Computed values

r²SCAN run on La2NiPdCu (P21/m) finished: Pd 4d orbital occupancy per atom = 9.3, occupied Pd 4d band centre relative to EF = -3.30 eV, Cu 3d orbital occupancy per atom = 9.7, occupied Cu 3d band centre relative to EF = -2.75 eV
r²SCAN run on Sc2Rh3Ir3B4 (P2/m) finished: Sc 3d orbital occupancy per atom = 1.8, occupied Sc 3d band centre relative to EF = -2.32 eV, Rh 4d orbital occupancy per atom = 8.2, occupied Rh 4d band centre relative to EF = -3.71 eV, Ir 5d orbital occupancy per atom = 7.8, occupied Ir 5d band centre relative to EF = -4.13 eV
r²SCAN run on CaZnGe (P-6m2) finished: partial DOS of Ca 3d states at EF per eV and Ca atom = 0.36, partial DOS of Zn 3d states at EF per eV and Zn atom = 0.008, partial DOS of Ge 4s states at EF per eV and Ge atom = 0.004, partial DOS of Ge 4p states at EF per eV and Ge atom = 0.18
r²SCAN run on KZnInF6 (P-31c) finished: m* of holes parallel to the (001) plane = 22 m₀
HSE run on CsRb2U2O7 (Cmcm) finished: size of the largest magnetic moment inside any uranium atomic sphere = 0.83 μ_B
r²SCAN run on Cs2KYbF6 (Fm-3m) finished: Yb 4f orbital occupancy per atom = 13, DOS-weighted average of E − E_VBM over occupied Yb 4f states = -1.08 eV, F 2p orbital occupancy per atom = 5.7, DOS-weighted average of E − E_VBM over occupied F 2p states = -2.92 eV
r²SCAN+rVV10 run on Rb2LaPaTe4 (P2/m) finished: DOS at the Fermi level = 0.28 per eV per atom
r²SCAN+U run on Cu3GeO4 (I-42m) finished: magnetization = 0.12 T, spin polarisation at the Fermi level = -100 %
HSE run on CsYCo2Br8 (C2/m) finished: theoretical Eg^dir = 3.78 eV
r²SCAN run on Hf6NiGa2 (P-62m) finished: ħω_p (intraband, unscreened) = 3.93 eV, smallest principal Drude plasma energy ħω_p = 2.04 eV, lowest plasmon frequency = 16.73 eV, opaque-surface solar absorptance α_sol = 45 %, luminous transmittance T_lum for a 10 nm thin film = 22 %, width of the energy range where the principal components of Re ε differ in sign = 0.00 eV
r²SCAN+U shifted to the HSE06 gap run on FeZrSbO6 (P312) finished: absorption threshold for vertical transitions at α = 1 μm⁻¹ = 3.79 eV, theoretical absorption onset relative to the band gap = 0.21 eV, absorption threshold for vertical transitions at α = 10 μm⁻¹ = 4.34 eV, direct absorption coefficient at 589 nm = 0.00 per μm, photovoltaic efficiency limit of a 0.5 μm film from direct optical transitions = 0.5 %
r²SCAN run on Sr2Au3Ga4Bi (P-4m2) finished: Au 5d orbital occupancy per atom = 9.6, occupied Au 5d band centre relative to EF = -5.03 eV, Ga 4s orbital occupancy per atom = 1.4, occupied Ga 4s band centre relative to EF = -6.17 eV, Ga 4p orbital occupancy per atom = 2.4, occupied Ga 4p band centre relative to EF = -3.00 eV
r²SCAN+rVV10 run on Fr2GeS3 (C2/m) finished: n-type DOS effective mass = 2.0 m₀, effective density of states at the conduction band edge at room temperature = 7.3e+19 per cm³, ΔE to next CB = 0.43 eV, hole effective mass = 3.1 m₀, mdh* = 3.2 m₀, effective density of states in the valence band at room temperature = 1.4e+20 per cm³
r²SCAN+U run on Li6CoFe(CO3)2(PO4)2 (Pm) finished: theoretical Eg = 2.57 eV
r²SCAN run on Fe4Pd5Pt2 (C2/m) finished: ρλ product along the least favorable axis = 16.1 ×10⁻¹⁶ Ω m², transport spin polarization = 58 %
r²SCAN run on sodium tellurite (Na2TeO3) (P21/c) finished: me* at 18° from the (100) plane normal = 0.72 m₀, b-axis electron effective mass = 1.9 m₀, conduction-band effective mass at 18° from the c axis = 2.0 m₀